DFT results

We ran DFT (r2SCAN) on Zn5NiY6 [Cmmm] and found that its absorption cross section per unit volume of a small sphere in water from 400 to 700 nm is 17 μm²/μm³ and its absorption cross section per unit volume of a small sphere in water from 700 to 1350 nm is 8.3 μm²/μm³. When ordered W0.5Mo0.5Te0.5Se0.5S [P3m1] is calculated with r2SCAN+rVV10, the cell volume per atom is 20 Å³ per atom. We ran DFT (r2SCAN) on La2RuPt3Al4 [P-4m2] and found that its unscreened plasma frequency is 3.64 eV, its r.m.s. Fermi speed is 4.03 ×10⁵ m/s, its resistivity–mean free path product (ρλ) is 16.4 ×10⁻¹⁶ Ω m², its smallest principal plasma frequency is 2.96 eV, its largest intraband plasma frequency is 3.93 eV and its resistivity scaling figure of merit ρλ for the best axis is 13.8 ×10⁻¹⁶ Ω m². When SrLaCoFeO6 [Cm] is calculated with r2SCAN+U, the distance to the convex hull is 2 meV/atom and the mass density is 6.37 g cm⁻³. We ran DFT (r2SCAN) on PtIr2Fe [I-4m2] and found that its net magnetic moment μ is 0.9 μB/atom. When Sn4Co2Mg [R-3m] is calculated with DFT (r2SCAN), the second-order elastic constant C11 is 147 GPa, the second-order elastic constant C12 is 56.7 GPa, the second-order elastic constant C13 is 53.4 GPa, the second-order elastic constant C33 is 130 GPa, the second-order elastic constant C44 is 47.1 GPa and the second-order elastic constant C14 is -10.1 GPa. We ran DFT (r2SCAN) on Al3PdIr2Zr3 [P-62m] and found that its Al 3p orbital occupancy per atom is 2.3 and its occupied Al 3p band centre relative to E_F is -3.08 eV. When ZnBi2O5 [Pbca] is calculated with DFT (r2SCAN), the distance to the convex hull is 33 meV/atom, the cohesive energy per atom is 3.73 eV/atom, the mass density is 8.39 g cm⁻³ and the SOC-corrected formation energy is -1.087 eV/atom. We ran DFT (r2SCAN) on Ba3Rh2 [R-3] and found that its electric field gradient V_zz at Rh is -4.11 ×10²¹ V/m² and its Rh-site field-gradient asymmetry parameter is 0.11. When chalcopyrite-type CuPN2 is calculated with DFT (r2SCAN), the pressure derivative of the band gap is -2.2 meV/GPa, the theoretical volumetric deformation potential of the energy gap is 0.49 eV, the theoretical logarithmic volume derivative of the minimum direct bandgap is 0.27 eV and the bulk modulus (K) is 221 GPa. We ran DFT (r2SCAN) on Li3CeAs2 [P-3m1] and found that its largest magnetic moment from the spin density integrated over an atomic sphere is 1.02 μB. We ran DFT (r2SCAN) on Sn3La5I [P63/mcm] and found that its net magnetic moment μ is 0.2 μB/atom.